Computed values

Compound & Symmetry & Functional & Remark & Electron thermal conductivity k_e at 300 K (WF law) [W/(m·K)] & Ratio of bulk modulus to shear modulus & v_l [km/s] & Transverse acoustic velocity [km/s] & Average sound velocity [km/s] & θ_Debye [K] & Amorphous limit of the lattice thermal conductivity [W/(m·K)] \\
\hline
SnNb3S6 & P6322 & DFT-r2SCAN & metallic, and in good metals electrons carry most of the heat & 9.8 & 1.45 & 5.17 & 3.10 & 3.43 & 368 & 0.82 \\